Formula  System  Method  Remark  Result
one bromine atom incorporated on the molybdenum sublattice of tetragonal MoSi₂ at 3.1 Å below the silicon-terminated (112) face  Br relaxes off the site  RPBE on rescaled rev-vdW-DF2 geometries  the same calculation in rev-vdW-DF2 missed its lab check on pure metals; metastable, as a structure with a displaced host atom lies over 1 eV lower  substitution energy ΔE_sub (Br source: HBr gas minus 0.5 H₂, Mo sink: solid Mo) 6.64 eV
NH₃ on 1 ML H-capped 4H-SiC(000-1) (one H atop each top C)  coverage 1.02 per nm², intact  HSE06-D3//r2SCAN+rVV10  not checked against measurements  adsorption energy E_ads (negative = exothermic) -0.16 eV